ωB97M-V//ωB97X-D3(BJ) gives the gas-phase dissociation MgEt(NH2)⁻ → MgEt + NH2⁻ (remark: not checked against measurements) a ΔE of dissociation at 0 K of 2.99 eV.
RPBE//rev-vdW-DF2 predicts that NH2(ads) on CoSi(100), mixed Co–Si termination (A = 1.17 nm²) (remark: not checked against measurements) has a mean formation energy per adsorbate at 0.9 per nm², against NH3(g) and H2(g) of -0.54 eV, a mean formation energy per adsorbate at 3.4 per nm², against NH3(g) and H2(g) of -0.41 eV, a mean formation energy per adsorbate at 5.1 per nm², against NH3(g) and H2(g) of -0.32 eV and a mean formation energy per adsorbate at 6.8 per nm², against NH3(g) and H2(g) of -0.08 eV.
r²SCAN predicts that Si(ads) on the FeB-type HfSi(001) surface (Hf/Si termination) (unreconstructed, termination with the lowest surface energy) (remark: not checked against measurements; this ideal face wouldn't be stable in equilibrium) has a hop-rate prefactor along [010] (Vineyard, harmonic approximation) of 9.5 THz and a magnitude of the imaginary frequency at the saddle point, along [010] of 3.3 THz.
HSE gives As on N's site in beta-Si3N4 (P63/m) (on the N site with 3 Si neighbours at a mean 1.73 Å, net spin 0 μB at charge +2 and 1 μB at charge +1) (remark: one charge is never the lowest (negative U)) a mass-weighted displacement ΔQ between charge states +2 and +1 of 4.29 amu^½ Å and a maximum atomic displacement between charge states +2 and +1 of 0.45 Å.
RPBE at r2SCAN's lattice predicts that a N substitutional on O next to a Ge substitutional on Si in α-quartz silica (No. 154) (charge +1, C1 symmetry, atom: the defect's N, with 1 Si and 1 Ge as neighbours) has an Einstein frequency along the stiffest axis (all other atoms fixed) of 786 cm-1.
r2SCAN+rVV10 predicts that a top Cu atom (originally bonded to 3 Cl) carrying 1 NH2 (the surface has 1 Cl fewer) on CuCl(110) (1.60 nm² cell) (remark: the whole slab distorted, so it may not be the real surface) has a Bader net atomic charge (NAC) of Cu of 0.58 e, a net Bader charge of all ligands of -0.43 e, a Cu atom outward displacement of 0.56 Å, a shortest copper–surface bond length of 2.15 Å and a number of remaining Cu–surface bonds of 1.
r2SCAN+rVV10 predicts that atomic O adsorbed on chlorinated α-Al2O3(0001), with 5.1 terminal Cl and 5.1 bridging OH per nm² (coverage 0.73 per nm², reacted: OCl (with Cl from the surface, on Al)) (remark: not checked against measurements; other products may be lower) has an energy change on reactive adsorption of the gas-phase molecule (negative if exothermic) of -2.52 eV.
ωB97X-D3(BJ) predicts that gaseous LiCp⁺ (doublet, cation of: (cyclopentadienyl)lithium) has a distance from the Li centre to the nearest ligand C atom of 2.272 Å and a longest Li–C distance from the central atom to a ligand of 2.293 Å.